Simulation summary

Y2Pt9Sb (P4/mmm)
functional: optPBE-vdW
density of electronic states g(E) within roughly 0.4 eV on either side of the Fermi level: 0.500 states/eV per atom

In3Te4 (R-3m), Au substituting for In (site 2 of 2), 1 in 12
functional: rVV10
remark: doubtful
density of electronic states g(E) within roughly 0.4 eV on either side of the Fermi level: 0.404 states/eV per atom

La2Rh4AlGe3 (P-4m2)
functional: PBEsol
density of electronic states g(E) within roughly 0.4 eV on either side of the Fermi level: 0.634 states/eV per atom

La2Rh3ZnSi4 (P-4m2), Au incorporated on the Rh sublattice (Au_Rh) (5-fold site), substituted fraction x = 1/12
functional: r²SCAN+rVV10
density of electronic states g(E) within roughly 0.4 eV on either side of the Fermi level: 0.528 states/eV per atom